First-principles data

Formula; Symmetry; System; Functional; Result
trigonal LaF; P-3m1; -; r2SCAN meta-GGA; formation energy -2.77 eV atom⁻¹
monoclinic CaMnZnP2; P2/m; -; r2SCAN meta-GGA; magnetic moment per atom 0.00 μB/atom
beta-Mg3As2; -; -; r2SCAN+rVV10; magnetic moment per atom 0.00 μB/atom
orthorhombic ZnSb2; Pna21; spin polarisation off; r2SCAN+rVV10; calculated minimum direct band gap 1.02 eV
hexagonal W3SiN5; P-6m2; -; r2SCAN meta-GGA; magnetic moment per atom 0.00 μB/atom
orthorhombic MgNpRuO6; Cmm2; -; r2SCAN meta-GGA; atomic volume 11.7 Å³ per atom
tetragonal Sc4O5; I4/m; -; r2SCAN meta-GGA; "ρ_calc 4.13 g/cm^3; energy relative to competing phases 89 meV per atom; E_coh 6.85 eV atom⁻¹; DOS at E_F 0.33 per eV per atom"
(0001) trigonal Pt7Al3O6 surface; P-3m1; -; r2SCAN meta-GGA; surface formation energy 1.43 J m-2